Computed values

With r²SCAN, we obtain for delafossite PdCoO2(11-20) (space group R-3m, no. 166) (4.2 Å film) a density of states N(E) averaged over approximately EF ± 0.2 eV of 0.605 states/eV per atom.
With optB88-vdW, we obtain for the (010) surface of ZrGeSi (space group Fdd2) (6.8 Å film) (remark: doubtful: it includes the strain energy of another functional's geometry) a surface formation energy of 1.73 J m⁻².